SOGGA predicts that the Ti_V defect in TaVPd6 in P4/mmm (1-in-4 replacement) has a density of states within about 0.4 eV of the Fermi energy of 0.753 states/eV per atom, a cell spin magnetic moment of 7.774 μB and a maximum site-projected spin moment of 2.057 μB. PBEsol gives the v_Pd^× defect (site 4 of 7) in Fe3Pd13 in Amm2 (32-atom supercell) a density of states within about 0.4 eV of the Fermi energy of 0.969 states/eV per atom, a spin polarization ratio near the Fermi energy of -32.37 %, a cell spin magnetic moment of 27.78 μB and a maximum site-projected spin moment of 3.352 μB. PBEsol predicts that a neutral Cu vacancy in Au5Ag2Cu in C2/m (32-atom cell) has a density of states within about 0.4 eV of the Fermi energy of 0.284 states/eV per atom. PBEsol gives the v_Nb^× defect (next to 4 Nb and 4 W) in Nb3WMo2 in Cmmm (24-atom supercell) a density of states within about 0.4 eV of the Fermi energy of 0.764 states/eV per atom. PBEsol+SOC gives the Si_Ge defect (9-fold site) in LaRh6Ge4 in P-6m2 (25% Si substitution) a density of states within about 0.4 eV of the Fermi energy of 0.392 states/eV per atom. HSE06 predicts that Ni5Si in Cmmm has a density of states within about 0.4 eV of the Fermi energy of 0.284 states/eV per atom, a spin polarization ratio near the Fermi energy of -13.47 % and a maximum site-projected spin moment of 0.804 μB. r2SCAN gives a neutral Zn vacancy (next to 2 Ta and 10 Zn) in TaZn7 in Fm-3m (32-atom cell) a density of states within about 0.4 eV of the Fermi energy of 0.344 states/eV per atom. r2SCAN gives the Ba_Sr defect in Sr2TiRuO6 in Fm-3m (1-in-8 replacement) (remark: doubtful) a density of states within about 0.4 eV of the Fermi energy of 0.229 states/eV per atom.